{"compound": "A15 Ti3Au", "system": "point defect Ag_Au, site fraction 1/8", "method": "r2SCAN", "density of states within about 0.4 eV of the Fermi level [states/eV per atom]": 1.022}
{"compound": "MgPbO2", "space_group": "P4/nmm", "system": "(100) surface, 9.6 Å film", "method": "HSE06+D3(BJ)", "ionization energy [eV]": 5.69}
{"compound": "AlP", "system": "(110) slab, ~12 Å thick, outermost P replaced by Sb", "method": "PBE", "electron affinity [eV]": 4.42}
{"compound": "MnFeCl4", "space_group": "C2/m, No. 12", "method": "rev-vdW-DF2", "volume [Å³ per atom]": 21.5}
{"compound": "Hf3CN2", "space_group": "P-3m1, No. 164", "system": "(10-10) surface plane, 11.2 Å slab", "method": "PBEsol", "work function [eV]": 4.06}
{"compound": "CsNiCl3", "space_group": "P6_3/mmc, No. 194", "system": "(11-20) surface plane, 10.6 Å slab", "method": "PBEsol", "magnetic moment [μB per atom]": 0.40}
{"compound": "YAl3N4", "space_group": "C2/m", "system": "(100) surface, 4.9 Å film", "method": "PBEsol", "remark": "doubtful: it includes the strain energy of another functional's geometry", "surface energy [J/m²]": 2.43}
{"compound": "WGeSi", "space_group": "I4mm, No. 107", "method": "PBE", "formation energy [eV per atom]": -0.10}